[PBEsol] tetragonal ZrTiN2 (P4/mmm): atomic volume = 10.7 Å³ per atom
[PET-OMat-S (machine-learned potential)] MgAl (R-3m): atomic volume = 19.4 Å³ per atom
[GLLB-SC] monoclinic TaNbO5 (Cm), +6.75% shear deformation between [100] and [010]: theoretical E_g (direct) = 5.064 eV
[r²SCAN] tetragonal BaPbSn2O6 (P4/mmm), uniaxial [110] strain of +1.6%, laterally clamped: strain energy = 2.804 meV per atom, axial stress under uniaxial loading (tensile positive) = 4.485 GPa
[MACE-MPA-0 (machine-learned potential)] orthorhombic CaSrHf2O6 (Pmm2): frequency of the lowest Γ-point optical mode (negative values denote imaginary frequencies) = 65.68 cm-1
[PET-MAD-S 1.6+D3(BJ) (machine-learned potential)] tetragonal Mg4SiGe (P4/mmm), -3% strain applied along the [100] axis (remark: without LO-TO splitting): maximum zone-center phonon frequency (no LO-TO splitting) = 352 cm-1
[PBE+D3] rhombohedral Na3SbSeS3 (R3m): harmonic average of the effective mass of holes over crystal directions = 0.942 m₀
[r²SCAN] trigonal Au2In6Sn (P-3m1), +1.2% isotropic strain within the (0001) plane: lattice parameter a = 4.756 Å, c = 24.13 Å, volumetric mass density = 8.442 g/cm³, average nearest-neighbor distance = 2.885 Å, shortest Sn nearest-neighbour distance = 3.020 Å, longest center-to-vertex distance in the Sn coordination polyhedron = 3.333 Å
[MS2] gallium telluride (GaTe), two-dimensional crystal: valence band maximum below the vacuum level = 5.50 eV
[PET-OMat-S (machine-learned potential)] cubic sodium tetraselenophosphate (Na3PSe4) (I-43m), same cell size and shape as Na3SbSe4 (remark: without LO-TO splitting): maximum zone-center phonon frequency (no LO-TO splitting) = 390 cm-1
[vdW-DF-cx] tetragonal Ca2ScTaO6 (P4/mmm): atomic volume = 12.8 Å³ per atom
[LDA] ZnCdC2O6 (R-3): m_e* = 0.74 m₀